CaN$_{2}$Br$_{2}$ (space group C2/m, no. 12); r2SCAN+rVV10; average QTAIM charge of Ca: 1.56 e; average QTAIM charge of N: -0.01 e; average QTAIM charge of Br: -0.77 e
Na$_{2}$PbO$_{2}$ (space group Pbcn, no. 60); DFT (r2SCAN); electric field gradient V$_{zz}$ at Pb: -42.8 ×10²¹ V/m²; asymmetry parameter of the electric field gradient at Pb: 0.34
Rh$_{4}$B$_{3}$ (space group R$\bar{3}$m, no. 166); DFT (r2SCAN); n(Rh 4d) per atom summed over filled states: 8.2; barycentre of the filled part of the Rh 4d band referenced to the Fermi energy: -3.05 eV; n(B 2p) per atom summed over filled states: 2.3; barycentre of the filled part of the B 2p band referenced to the Fermi energy: -4.64 eV
Na$_{2}$LaScTe$_{4}$ (space group P2/m, no. 10); r2SCAN+rVV10; average QTAIM charge of Na: 0.85 e; average QTAIM charge of La: 1.73 e; average QTAIM charge of Sc: 1.73 e; average QTAIM charge of Te: -1.29 e